First-principles data

RhNiCu5 (space group Cm) by PBEsol → density 9.835 g/cm3, mean nearest-neighbour (NN) spacing 2.490 Å, unit-cell parameter a 8.430 Å, b lattice parameter 2.547 Å, unit-cell edge length c 7.568 Å, angle between the a and c axes of the conventional cell 95.09 deg
CaCdCu4O6 (space group Pmm2) by r²SCAN → density 5.786 g/cm3, mean nearest-neighbour (NN) spacing 1.940 Å, unit-cell parameter a 4.032 Å, b lattice parameter 10.11 Å, unit-cell edge length c 3.539 Å, average distance from the Cd site to its 8 nearest neighbors 2.553 Å
Cs₂CaSnO₄ (space group P1) by HSE06 → density 5.774 g/cm3, mean nearest-neighbour (NN) spacing 2.336 Å, unit-cell parameter a 6.888 Å, b lattice parameter 7.873 Å, unit-cell edge length c 9.189 Å
V₂Hf₂C₃ (space group R3m) by r²SCAN → density 9.840 g/cm3, mean nearest-neighbour (NN) spacing 2.130 Å, unit-cell parameter a 3.145 Å, unit-cell edge length c 29.25 Å, mean first-shell distance at the V site 2.113 Å
HfSn₂WSe₈ (space group P3m1) by r²SCAN+rVV10 → density 6.907 g/cm3, mean nearest-neighbour (NN) spacing 2.656 Å, unit-cell parameter a 3.708 Å, unit-cell edge length c 24.86 Å, average distance from the W site to its 6 nearest neighbors 2.602 Å
RuPtPdCu (space group F-43m) by r²SCAN → density 13.35 g/cm3, mean nearest-neighbour (NN) spacing 2.661 Å, unit-cell parameter a 6.145 Å, average distance from the Ru site to its 8 nearest neighbors 2.661 Å
ScBi₃Ti₂O₉ (space group C2/m) by PBEsol → density 7.908 g/cm3, mean nearest-neighbour (NN) spacing 2.017 Å, unit-cell parameter a 16.74 Å, b lattice parameter 5.491 Å, unit-cell edge length c 4.166 Å, angle between the a and c axes of the conventional cell 91.51 deg
Ag₃Te₆BrCl₂ (space group P1) by PBEsol → density 6.068 g/cm3, mean nearest-neighbour (NN) spacing 2.749 Å, unit-cell parameter a 6.295 Å, b lattice parameter 6.678 Å, unit-cell edge length c 8.769 Å, average distance from the Ag site to its 4 nearest neighbors 2.719 Å
Ru2N (space group I41/amd) by r²SCAN → density 10.63 g/cm3, mean nearest-neighbour (NN) spacing 2.029 Å, unit-cell parameter a 4.047 Å, unit-cell edge length c 8.249 Å, average distance from the Ru site to its 3 nearest neighbors 2.090 Å
FeNi₆Cu (space group P4/mmm) by PBEsol → density 9.254 g/cm3, mean nearest-neighbour (NN) spacing 2.452 Å, unit-cell parameter a 3.484 Å, unit-cell edge length c 6.969 Å, average distance from the Ni site to its 12 nearest neighbors 2.464 Å
LaFe₂Ga (space group P6₃/mmc) by r²SCAN → density 6.701 g/cm3
MgMn3SSe3 (space group P3m1) by PBEsol → density 3.928 g/cm3, mean nearest-neighbour (NN) spacing 2.478 Å, unit-cell parameter a 4.116 Å, unit-cell edge length c 13.20 Å, average distance from the Mn site to its 4 nearest neighbors 2.492 Å
BeHg₃Se₃Te (space group Amm2) by r²SCAN → density 7.329 g/cm3, mean nearest-neighbour (NN) spacing 2.526 Å, unit-cell parameter a 4.248 Å, b lattice parameter 8.545 Å, unit-cell edge length c 12.18 Å, average distance from the Be site to its 4 nearest neighbors 2.388 Å
SmTi2AlN (space group P4/mmm) by PBEsol → density 5.810 g/cm3, mean nearest-neighbour (NN) spacing 2.315 Å, unit-cell parameter a 4.179 Å, unit-cell edge length c 4.698 Å, average distance from the Ti site to its 2 nearest neighbors 2.090 Å
BaSrSn2H12 (space group R-3m) by PBEsol → density 4.143 g/cm3, mean nearest-neighbour (NN) spacing 1.954 Å, unit-cell parameter a 7.001 Å, unit-cell edge length c 13.44 Å, mean first-shell distance at the H site 1.867 Å
CoNi2Ge4 (space group C2/m) by r²SCAN → density 7.909 g/cm3, mean nearest-neighbour (NN) spacing 2.369 Å, unit-cell parameter a 11.78 Å, b lattice parameter 3.089 Å, unit-cell edge length c 5.987 Å, angle between the a and c axes of the conventional cell 115.8 deg
Hf₂PtSe₄Te₂ (space group Cm) by r²SCAN+D3(BJ) → density 7.946 g/cm3, mean nearest-neighbour (NN) spacing 2.602 Å, unit-cell parameter a 19.19 Å, b lattice parameter 3.819 Å, unit-cell edge length c 6.407 Å, angle between the a and c axes of the conventional cell 91.46 deg
Au₄Si (space group P4/nmm) by PBEsol → density 15.70 g/cm3, mean nearest-neighbour (NN) spacing 2.613 Å, unit-cell parameter a 4.185 Å, unit-cell edge length c 9.857 Å, mean first-shell distance at the Au site 2.772 Å
Co₁₃Ir₃ (space group P4/mmm) by r²SCAN → density 11.72 g/cm3, mean nearest-neighbour (NN) spacing 2.462 Å, unit-cell parameter a 5.757 Å, unit-cell edge length c 5.738 Å, mean first-shell distance at the Co site 2.609 Å
SrLaAsSe (space group P2₁/m) by HSE06 → density 5.191 g/cm3, mean nearest-neighbour (NN) spacing 3.073 Å
Pb2GeS3 (space group Amm2) by r²SCAN → density 6.615 g/cm3, mean nearest-neighbour (NN) spacing 2.585 Å, unit-cell parameter a 12.44 Å, b lattice parameter 4.061 Å, unit-cell edge length c 11.59 Å, mean first-shell distance at the Ge site 2.316 Å
SnHg2ZnTe4 (space group R3m) by PBEsol → density 6.487 g/cm3, mean nearest-neighbour (NN) spacing 2.781 Å, unit-cell parameter a 4.516 Å, unit-cell edge length c 47.63 Å, average distance from the Sn site to its 4 nearest neighbors 3.093 Å
AuAs₃O₈ (space group C2/m) by r²SCAN → density 5.280 g/cm3, mean nearest-neighbour (NN) spacing 1.732 Å, unit-cell parameter a 8.083 Å, b lattice parameter 5.230 Å, unit-cell edge length c 8.276 Å, angle between the a and c axes of the conventional cell 98.73 deg
Co₆NiTi₂Si₂ (space group P3m1) by r²SCAN → density 7.393 g/cm3, mean nearest-neighbour (NN) spacing 2.333 Å, unit-cell parameter a 3.884 Å, unit-cell edge length c 9.700 Å, mean first-shell distance at the Ti site 2.530 Å
YbAu₂ (space group P6/mmm) by r²SCAN → density 14.75 g/cm3, mean nearest-neighbour (NN) spacing 2.856 Å, unit-cell parameter a 4.665 Å, unit-cell edge length c 3.385 Å, average distance from the Yb site to its 12 nearest neighbors 3.181 Å
Fe8Au (space group Immm), spins alternating (001) planes by PBEsol (remark: doubtful: the cells may differ in a second way, such as a distortion that only some of them made, so their differences needn't come from the stated change) → density 10.75 g/cm3, mean nearest-neighbour (NN) spacing 2.343 Å
Cr₂Ir (space group C2/m) by PBEsol → density 13.47 g/cm3, mean nearest-neighbour (NN) spacing 2.433 Å, b lattice parameter 2.752 Å, angle between the a and c axes of the conventional cell 108.1 deg, average distance from the Cr site to its 13 nearest neighbors 2.618 Å
Li₃UO₄ (space group Cmmm) by PBEsol → density 6.156 g/cm3, mean nearest-neighbour (NN) spacing 2.005 Å
Hf₅Al₂C₃ (space group R-3m) by r²SCAN → density 10.38 g/cm3, mean nearest-neighbour (NN) spacing 2.402 Å, unit-cell parameter a 3.270 Å, unit-cell edge length c 50.91 Å, mean first-shell distance at the Hf site 2.275 Å
Ti₃Ni₃PtAs₄ (space group Cm) by r²SCAN → density 7.477 g/cm3, mean nearest-neighbour (NN) spacing 2.410 Å, unit-cell parameter a 8.016 Å, b lattice parameter 8.056 Å, unit-cell edge length c 6.849 Å, angle between the a and c axes of the conventional cell 125.1 deg
Mn₈C (space group Fm-3m) by PBEsol (remark: doubtful) → density 8.197 g/cm3, mean nearest-neighbour (NN) spacing 2.022 Å, unit-cell parameter a 7.152 Å, average distance from the C site to its 6 nearest neighbors 1.876 Å
PtAs (space group P63/mmc) by r²SCAN → density 12.60 g/cm3, mean nearest-neighbour (NN) spacing 2.623 Å, unit-cell parameter a 3.877 Å, unit-cell edge length c 5.466 Å, average distance from the As site to its 6 nearest neighbors 2.623 Å